Computed values

With SG4, we obtain for a (100) slab of BaPdSn$_3$ (thickness: approx. 10 Å) (remark: doubtful) a density of states within about 0.2 eV of the Fermi level of 0.449 states/eV per atom.
Calculations on vanadium incorporated on the titanium sublattice (8-fold site) in Ti$_5$Ge$_3$ (P6$_3$/mcm) (substituted fraction x = 1/20) with PET-MAD-S 1.6 (machine-learned potential) yield a substitution energy of 0.33 eV.